At the HSE06 on r2SCAN geometries level, a Ga atom (bonded to 5 O; 3.38 Å from the defect) at an O vacancy (charge +2; the missing O was bonded to 2 Ga and 1 Zn; nearest metals Ga at 2.3 Å, Zn at 2.6 Å, Ga at 3.0 Å, Ga at 3.4 Å and Zn at 3.4 Å) in amorphous InGaZnO4 (a-InGaZnO4) (remark: such values missed their lab check; a learned potential made the glass) shows a quadrupole coupling C_Q of ⁷¹Ga of 8.6 MHz.
At the HSE06 on r2SCAN geometries level, a Ga atom (bonded to 5 O; to 6 O without the defect; 2.83 Å from the defect) at interstitial H (charge -1; as H on metal; nearest metals Ga at 1.8 Å, In at 2.0 Å, Zn at 2.4 Å, In at 2.5 Å and Ga at 2.8 Å) in amorphous phase of In-Ga-Zn-O with 3:2:1 cation stoichiometry (remark: such values missed their lab check; a learned potential made the glass; usually not the lowest form at this charge; includes a lasting rearrangement of the glass) shows a quadrupole coupling C_Q of ⁷¹Ga of 17.8 MHz.